First-principles data

Within DFT-r2SCAN, V2AgAsO8 in P-3m1, #164 (remark: has imaginary modes; without LO-TO splitting) is found to have a highest-frequency Γ mode without LO–TO splitting of 1024 cm^-1.
N-type carriers in ordered Cd0.5Zn0.5Se in R3m, #160 was studied in r2SCAN with spin–orbit coupling, where its S (900 K, doping 1e+18 cm⁻³) equals -365 uV/K, its S (900 K, doping 1e+19 cm⁻³) equals -182 uV/K and its S (900 K, doping 1e+20 cm⁻³) equals -64 uV/K.
MnYS3 in Pnma, #62 was studied in DFT-r2SCAN, where its minimum manganese–sulfur bond distance d_min equals 2.37 Å and its minimum yttrium–sulfur bond distance d_min equals 2.73 Å.
Co3Mg2O8 in P63mc, #186 was studied in r2SCAN+U, where its Mg root mean square displacement (1D RMSD) at 298 K equals 0.071 Å, its Co root mean square displacement (1D RMSD) at 298 K equals 0.056 Å and its O root mean square displacement (1D RMSD) at 298 K equals 0.070 Å.
Within DFT-r2SCAN, NbSn2 in Fddd is found to have an electron-phonon resistivity at 300 K of 130.0 micro-ohm cm.
Within DFT-r2SCAN, Al3RuSc4 in P4/mmm, #123 is found to have an average self-force constant of Sc of 133 N/m, an average self-force constant of Ru of 144 N/m and an average self-force constant of Al of 104 N/m.
Within HSE06 with spin–orbit coupling, n-type carriers in 2H-GaCuO2 in P63/mmc, #194 is found to have a S (300 K, doping 1e+18 cm⁻³) of -397 uV/K, a S (300 K, doping 1e+19 cm⁻³) of -205 uV/K and a S (300 K, doping 1e+20 cm⁻³) of -63 uV/K.
Within DFT-r2SCAN, spinel Sc2MgSe4 in Fd-3m, #227 (absolute temperature 600 K) is found to have a median mean free path of heat carriers of 52 nm, a median heat-carrier speed of 2.3 km s⁻¹ and a median τ of heat-carrying phonons of 16 ps.
In experiments on Ga2O3 (C2/m), the highest zone-centre phonon is 772 cm⁻¹ (β, 298 K, Ag(10), highest Raman-active mode). β-Ga2O3 in C2/m was studied in DFT-r2SCAN (remark: without LO-TO splitting), where its highest-frequency Γ mode without LO–TO splitting equals 761 cm^-1.
Holes in CuInTiS4 in Imma was studied in HSE06 with spin–orbit coupling, where its S (300 K, doping 1e+18 cm⁻³) equals 443 uV/K, its S (300 K, doping 1e+19 cm⁻³) equals 252 uV/K, its S (300 K, doping 1e+20 cm⁻³) equals 121 uV/K and its S (300 K, doping 1e+21 cm⁻³) equals 78 uV/K.
Within r2SCAN+rVV10, CdMgTeSe in R3m, #160 is found to have a Mg root mean square displacement (1D RMSD) at 298 K of 0.135 Å, a Cd root mean square displacement (1D RMSD) at 298 K of 0.153 Å, a Te root mean square displacement (1D RMSD) at 298 K of 0.135 Å and a Se root mean square displacement (1D RMSD) at 298 K of 0.125 Å.
Sr2FeSbO6 in I4/m was studied in r2SCAN+U (remark: has imaginary modes; without LO-TO splitting), where its highest-frequency Γ mode without LO–TO splitting equals 764 cm^-1.
Hole-type charge carriers in Mg2B2O5 in P-1, #2 was studied in HSE06 with spin–orbit coupling, where its S (600 K, doping 1e+18 cm⁻³) equals 789 uV/K, its S (600 K, doping 1e+19 cm⁻³) equals 591 uV/K, its S (600 K, doping 1e+20 cm⁻³) equals 392 uV/K and its S (600 K, doping 1e+21 cm⁻³) equals 192 uV/K.
Cs4Bi2CdCl12 in R-3m was studied in r2SCAN+rVV10, where its minimum bismuth–chlorine bond distance d_min equals 2.58 Å, its minimum cadmium–chlorine bond distance d_min equals 2.59 Å and its minimum cesium–chlorine bond distance d_min equals 3.71 Å.
Within r2SCAN with spin–orbit coupling, electrons in BaPd2S4 in P21/m (remark: The undoped crystal's own electrons and holes change the coefficient by 10 μV/K or more up to 10¹⁸ per cm³ at 900 K, and the second set's often at heavier doping and lower temperature too. Those values hang on the gap, and on giving electrons and holes the same relaxation time. r2SCAN usually makes a gap too narrow. HSE06 gives these bands a gap of 1.78 eV) is found to have a peak relaxation-time-normalized power factor at 300 K of 4.6 ×10¹⁰ W/(m K² s), a peak relaxation-time-normalized power factor at 600 K of 12 ×10¹⁰ W/(m K² s) and a peak relaxation-time-normalized power factor at 900 K of 19 ×10¹⁰ W/(m K² s).
SnO in Pca21, #29 was studied in r2SCAN+rVV10 and r2SCAN, where its vibrational frequency with the highest IR intensity equals 441 cm^-1, its integrated molar absorption coefficient of the strongest IR band equals 459 km/mol, its total intensity of the IR-active modes equals 1716 km/mol and its highest longitudinal-optic (LO) polar mode frequency equals 607 cm^-1.
SnBi2SrS6 in R3, #146 was studied in r2SCAN+rVV10, where its strontium phonon band centre equals 115 cm^-1, its bismuth phonon band centre equals 73 cm^-1, its tin phonon band centre equals 129 cm^-1 and its sulfur phonon band centre equals 206 cm^-1.
HgAg2GeS4 in I-42m, #121 was studied in DFT-r2SCAN (remark: signs depend on the cell's orientation), where its piezoelectric constant e14 equals -0.40 C m⁻² and its piezoelectric constant e36 equals -0.17 C m⁻².
Within r2SCAN with spin–orbit coupling, hole-type charge carriers in ordered Ge0.125Si0.875O2 in P3121, #152 (remark: The holes are so heavy that they may hop rather than move in bands, which the calculation assumes) is found to have a S (300 K, doping 1e+18 cm⁻³) of 758 uV/K, a S (300 K, doping 1e+19 cm⁻³) of 560 uV/K, a S (300 K, doping 1e+20 cm⁻³) of 363 uV/K and a S (300 K, doping 1e+21 cm⁻³) of 177 uV/K.
Ag2InAlSe4 in I-4 (at 300 K) was studied in r2SCAN+rVV10, where its intragranular κ_lat along the a axis (grain size 100 nm) equals 0.48 W m-1 K-1, its intragrain lattice thermal conductivity along b for a grain size of 100 nm equals 0.48 W m-1 K-1 and its c-axis lattice thermal conductivity of a single 100 nm grain equals 0.41 W m-1 K-1.
ramsdellite TiO2 was studied in DFT-r2SCAN, where its vibrational frequency with the highest IR intensity equals 183 cm^-1, its integrated molar absorption coefficient of the strongest IR band equals 2238 km/mol, its total intensity of the IR-active modes equals 5742 km/mol and its highest longitudinal-optic (LO) polar mode frequency equals 862 cm^-1.
Ca4YO10B3 in Cm, #8 was studied in DFT-r2SCAN, where its calcium phonon band centre equals 226 cm^-1, its yttrium phonon band centre equals 181 cm^-1, its boron phonon band centre equals 903 cm^-1 and its oxygen phonon band centre equals 461 cm^-1.
SnBaGe3O9 in P-6c2, #188 was studied in DFT-r2SCAN (remark: signs depend on the cell's orientation), where its piezoelectric matrix element d22 (strain-charge form) equals 0.6 pC/N.
Er2BaSe4 in Pnma, #62 (absolute temperature 300 K) was studied in r2SCAN+rVV10, where its third-order anharmonic force in classically sampled thermal configurations as a percent of the harmonic force equals 18, its percent of heat-carrying phonon scattering due to four-phonon processes equals 5 and its percentage contribution of tunneling to thermal conductivity equals 7.